First-principles data

At the HISS+SOC level, cubic NiPtTa6 (space group Pm-3, no. 200) shows a calculated band gap of 0.00 eV.

At the GGA-PBEsol level, cubic In4Se4Sn (space group Pa-3, no. 205) shows a lowest optical phonon at the zone centre (negative if imaginary) of 33.29 cm⁻¹.